According to PBEsol, a neutral antimony self-interstitial (Sb$_{\mathrm{i}}$) in trigonal In$_3$As$_2$Sb in #164 (pure-element reservoirs, 24-atom supercell) has a defect formation energy of 1.38 eV.

At the PBEsol level, a neutral missing scandium atom (v$_{\mathrm{Sc}}$) in NaCl-type scandium monophosphide (32-atom supercell, P-rich conditions) shows a defect formation energy of 3.27 eV.

According to r2SCAN+rVV10, a neutral missing strontium atom (v$_{\mathrm{Sr}}$) (site 1 of 2) in monoclinic NaSr$_2$LaS$_4$ in #10 (pure-element reservoirs, 32-atom supercell) has a defect formation energy of 7.81 eV.

At the r²SCAN level, a neutral yttrium-on-magnesium antisite (Y$_{\mathrm{Mg}}$) in tetragonal MgY$_2$Pd$_3$Al$_4$ in #115 (pure-element reservoirs, 40-atom supercell) shows a defect formation energy of 0.25 eV.